Calculations on monoclinic ordered Al0.375Ga0.625P0.25Sb0.75 [Pm] with hybrid DFT (HSE06) (remark: doubtful: it includes the strain energy of another functional's geometry) yield a formation enthalpy of -0.28 eV per atom. Calculations on PbGeSn4S4TeSe [Cm] with DFT (r2SCAN) yield a formation enthalpy of -0.37 eV per atom. With r2SCAN+rVV10, we obtain for monoclinic Ni3GeSi2 [P21/m] a formation enthalpy of -0.33 eV per atom. Calculations on cubic In3Se4 [P-43m] with DFT-PBEsol yield a formation enthalpy of -0.42 eV per atom. Calculations on an atomically thin sheet of tetragonal Ta5Se2 [I4/mmm] (1 layer) with PET-OMat-S (machine-learned potential) (remark: doubtful: it includes the strain energy of another functional's geometry) yield a formation enthalpy of -0.37 eV per atom. Calculations on orthorhombic CaVCrB6 [Imm2] with hybrid DFT (HSE06) yield a formation enthalpy of -0.40 eV per atom. Calculations on monoclinic NbCuTe2 [P21/m] with r2SCAN+SOC yield a formation enthalpy of -0.39 eV per atom. With hybrid DFT (HSE06), we obtain for rhombohedral Pt6Al5In3Si [R3] a formation enthalpy of -0.87 eV per atom. With SevenNet-l3i5 (machine-learned potential), we obtain for monoclinic ordered TiTe2.5Se0.5 [Pm] (remark: doubtful: it includes the strain energy of another functional's geometry) a formation enthalpy of -0.56 eV per atom. Calculations on orthorhombic Ga5N3S3 [Pmm2] with optB88-vdW (remark: doubtful: it includes the strain energy of another functional's geometry) yield a formation enthalpy of -0.71 eV per atom. With optB86b-vdW, we obtain for tetragonal Ni12Sn3Bi [P4/mmm] a formation enthalpy of -0.13 eV per atom. With DFT (r2SCAN), we obtain for monoclinic Ti3Co3NiPtAl2 [Cm] a formation enthalpy of -0.62 eV per atom. Calculations on tetragonal W2RuPt [I4/mmm] with DFT (r2SCAN) yield a formation enthalpy of -0.16 eV per atom. With DFT (r2SCAN), we obtain for trigonal Cs2ThI6 [P-3m1] a formation enthalpy of -1.82 eV per atom. Calculations on a sheet of TiSn2Se6 [C2/m] (1 layer) with rev-vdW-DF2 yield a formation enthalpy of -0.48 eV per atom. With DFT-PBEsol, we obtain for trigonal FeCoNi2 [P-3m1] a formation enthalpy of 0.01 eV per atom. Calculations on tetragonal ordered CoPtNi2Si1.5Ge0.5 [I4mm] with PET-OMat-S (machine-learned potential) yield a formation enthalpy of -0.45 eV per atom. Calculations on a sheet of HfTa2SnSe8 [P2/m] (1 layer) with r2SCAN+rVV10 yield a formation enthalpy of -0.86 eV per atom. Calculations on monoclinic PbCd3S4 [Cm] with DFT-PBEsol yield a formation enthalpy of -0.54 eV per atom. With SevenNet-l3i5+D3(BJ) (machine-learned potential), we obtain for an atomically thin sheet of tetragonal YbOBr [P4/nmm] (1 layer) a formation enthalpy of -2.14 eV per atom. With vdW-DF3-opt2, we obtain for tetragonal Sc6GaN7 [I4/mmm] a formation enthalpy of -1.88 eV per atom. With DFT (LDA), we obtain for NaRhSe2 [R3m] a formation enthalpy of -0.69 eV per atom. Calculations on Ni3AuInBi [P3m1] with MS-PBEl (remark: doubtful: it includes the strain energy of another functional's geometry) yield a formation enthalpy of 0.05 eV per atom. With DFT (r2SCAN), we obtain for an atomically thin sheet of hexagonal ZrSeTe [P63mc] (1 layer) (remark: doubtful: it includes the strain energy of another functional's geometry) a formation enthalpy of -1.30 eV per atom.